{"compound": "Al_5 on F-terminated TiN(111), F filling every site of the next N layer", "system": "lowest-energy isomer identified, without surface reaction", "method": "RPBE", "remark": "the same calculation in r2SCAN+rVV10 missed its lab check; a larger cell may hold a lower, longer shape; rests on an intact structure that is metastable against reacting with the surface; an idealized termination", "E/atom above the bulk metal [eV]": 1.48, "cluster binding energy per atom with respect to atoms in vacuum (> 0 if bound) [eV]": 1.68, "dissociation energy into adsorbed 3-atom and 2-atom clusters [eV]": 2.62}
{"compound": "In2Te3 (monolayer, structure type α-In2Se3)", "system": "polar starting point (bottom metal in tetrahedra, top metal in octahedra), relaxed", "method": "HSE06 on r²SCAN+rVV10 geometries", "remark": "not checked against measurements", "calculated band gap [eV]": 1.29}
{"compound": "In-Ga-Zn oxide (amorphous, 2:1:3 metal atomic ratio)", "system": "O atom (bonded to 2 In and 2 Zn; 3.31 Å from the defect) at an O vacancy (charge 0; the missing O was bonded to 3 In and 1 Zn; nearest metals In at 1.9 Å, Zn at 2.3 Å, In at 2.4 Å, In at 2.5 Å and Zn at 2.8 Å)", "method": "r2SCAN", "remark": "such values missed their lab check; a learned potential made the glass; it may ionize in a larger cell", "¹⁷O quadrupole coupling C_Q (eQV_zz/h) [MHz]": -2.38, "η (EFG)": 0.24}
{"compound": "gaseous NS", "system": "name: nitrogen monosulfide", "method": "binary-encounter-Bethe (BEB) theory on G0W0 levels//ωB97X-D3(BJ)", "remark": "not checked against measurements", "electron-impact ionisation rate coefficient for Maxwellian electrons at kT = 2 eV [m³/s]": 1.3e-16, "electron-impact ionisation rate coefficient for Maxwellian electrons at kT = 3 eV [m³/s]": 1e-15, "electron-impact ionisation rate coefficient for Maxwellian electrons at kT = 5 eV [m³/s]": 6.5e-15, "electron-impact ionisation rate coefficient for Maxwellian electrons at kT = 10 eV [m³/s]": 3.4e-14}
{"compound": "decomposition of SiH2Cl2* into SiHCl2* and H* over Si-terminated C54 TiSi2(111) with CH3 preadsorbed at 10.3 × 10¹⁴ cm⁻²", "system": "in-plane cell area 1.36 nm²", "method": "RPBE//rev-vdW-DF2", "remark": "the surface itself rearranges; the layer rearranges into a lower form than its reference; an adsorbed state may be short-lived; the layer has a lower arrangement that the search missed; counts from the reactant's rearranged layer; may include a further rebuilding of the surface; the barrier may be too low, as DFT didn't follow the whole path; the reactant is unbound in this method, so this means little", "forward activation barrier from the adsorbed reactant [eV]": 2.44}
{"compound": "In-Ga-Zn oxide (amorphous, 3:1:1 metal atomic ratio)", "system": "O atom (bonded to 2 In and 1 Ga; 2.66 Å from the defect) at an O vacancy (charge 0; the missing O was bonded to 2 In, 1 Ga and 1 Zn; nearest metals Ga at 1.4 Å, In at 2.0 Å, In at 2.2 Å, Zn at 2.6 Å and Ga at 3.2 Å)", "method": "LAK on r²SCAN geometries", "remark": "such values missed their lab check; a learned potential made the glass; it may ionize in a larger cell", "¹⁷O quadrupole coupling C_Q (eQV_zz/h) [MHz]": 5.02}
{"compound": "gallium zinc oxide (amorphous, 1 Ga per 5 Zn)", "system": "Ga atom (neighbours O at 1.79, 1.86 and 1.90 Å; H at 1.59 Å; nearest metal Zn at 3.00 Å; 1.59 Å from the defect) at an O vacancy holding one H (charge -1; as H on metal; the missing O was bonded to 1 Ga and 3 Zn; nearest metals Ga at 1.7 Å, Zn at 1.8 Å, Zn at 2.3 Å, Zn at 2.6 Å and Zn at 3.1 Å)", "method": "LAK ΔSCF on r²SCAN geometries", "remark": "not checked against measurements; a learned potential made the glass; it may ionize in a larger cell; metals trap two of the electrons, and in HSE06 such forms are almost never as stable as charge +1; without the cell's charged background, about 0.2 eV higher per unit of positive charge", "Ga 2p XPS binding energy shift vs. the mean over Ga atoms in the defect-free film [eV]": -0.14}
{"compound": "(CH3)2NNH2(ads) → CH3N(CH2)NH2(ads) + H(ads) on Rh(111) at a CH2CHCH2 precoverage of 3.0 nm⁻²", "system": "in-plane cell area 1.01 nm²", "method": "harmonic transition-state theory on optB88-vdW//rev-vdW-DF2", "remark": "the same calculation in rev-vdW-DF2 missed its lab check on clean surfaces' barriers; the barrier may be too high, as the path starts above the reactants' lowest state; the layer rearranges into a higher form than its reference, and a lower one may exist; any barrier to entering the layer is left out; may be too fast, as any rise to the separated fragments isn't counted", "log₁₀ of the reaction probability per gas-surface collision at 300 °C, without blocking by the layer": -5.2}
{"compound": "zircon (ZrSiO4)", "system": "Si vacancy, spin-polarized, total moment 1 μB at charge state -3 and 0 μB at charge state -4", "method": "HISS", "remark": "one charge is never the lowest (negative U); such values missed their lab check", "ΔE_rel at q = -3, initial geometry q = -4 [eV]": 1.80, "S (q = -3, from the q = -4 geometry)": 46, "ħω_eff, charge state q = -3, along the -3/-4 configuration coordinate [meV]": 35, "ΔE_rel at q = -4, initial geometry q = -3 [eV]": 1.82, "S (q = -4, from the q = -3 geometry)": 45, "ħω_eff, charge state q = -4, along the -3/-4 configuration coordinate [meV]": 36}
{"compound": "otherwise H-covered Si(111)", "system": "band of the umbrella of GeH3 bonded to Si (2 modes per cell) at the reacting site after the step Ge2H6(g) → GeH3* + GeH3* (at two neighbouring top atoms (bare Si and bare Si)), 1.2 nm² cell", "method": "rev-vdW-DF2", "remark": "the product may have lower forms", "intensity-weighted band center in the harmonic approximation [1/cm]": 758}
{"compound": "clean β-Si3N4(0001) surface", "system": "C atom (bonded to 3 C) of intact adsorbed Ru(EtCp)2, adsorbate coverage of 0.67 per nm²", "method": "PBEsol ΔSCF on r²SCAN+rVV10 geometries", "remark": "not checked against measurements; the surface is metastable, as it has a lower form; partly dissociated, with a bond stretched by over 18%; less sure, as electrons probably drifted into a level that the hole pulls down", "core-level C 1s binding-energy shift (relative to C bonded to 3 C and Ru in gaseous Ru(EtCp)2) [eV]": 0.11}
{"compound": "N substituting for O near the a-Al2O3/a-InGaZnO4 interface", "system": "2.7 Å from interface 2 in a-InGaZnO4, coordinated by 1 Ga, 2 In and 1 Zn", "method": "HSE06", "remark": "one site in one model; includes a wider rearrangement of the stack; this method missed its lab check", "Hubbard U of the defect level, U_eff, with q = +1 as the middle charge state [eV]": 0.61, "Hubbard U of the defect level, U_eff, with q = 0 as the middle charge state [eV]": -1.42}